First-principles data

With r2SCAN, we obtain for interstitial O near the interface of amorphous Al2O3 on amorphous InGaZnO4 (6.0 Å into the amorphous InGaZnO4 from interface 2, bonded to 2 O at charge +2, bonded to 1 Ga + 3 In + 1 Zn at charge -2) (remark: one site in one model; shallow levels aren't counted; includes a wider rearrangement of the stack; the defect moves or rebonds away from this site) an energetically favored charge state with the Fermi level at the top of the valence band of amorphous InGaZnO$_4$ of 2 e and an equilibrium defect charge in the n-type limit, E$_F$ = E$_C$ of amorphous InGaZnO$_4$ of -2 e.

Calculations on N_O point defect close to the interface of amorphous SiO$_2$ on amorphous InGaZnO$_4$ (2-coordinated site (all Si) in amorphous SiO$_2$, 5.5 Å away from interface 1) with HISS (remark: one site in one model; shallow levels aren't counted; includes a wider rearrangement of the stack; a more oxidized form may be more stable; a charge that is stable in HSE06 wasn't tried in r2SCAN) yield an energetically favored charge state with the Fermi level at the top of the valence band of amorphous InGaZnO$_4$ of 5 e and an equilibrium defect charge in the n-type limit, E$_F$ = E$_C$ of amorphous InGaZnO$_4$ of -1 e.